First-principles data

crystal; system; functional; remark; r_min(Se–Zr), charge state q = -2 [Å]; Se displacement from the ideal lattice site, charge state -2 [Å]; r_min(Se–Zr), charge state q = -3 [Å]; Se displacement from the ideal lattice site, charge state -3 [Å]; r_min(Se–Zr), charge state q = -4 [Å]; Se displacement from the ideal lattice site, charge state -4 [Å]
polar orthorhombic zirconia; selenium dopant on an oxygen site (Se_O), substitutional site 4a, first coordination shell 3 × Zr and 1 × O, average site-to-neighbour distance 2.23 Å; DD-RSH-CAM; this charge state isn't settled; 2.49; 0.45; 2.50; 0.42; 2.48; 0.46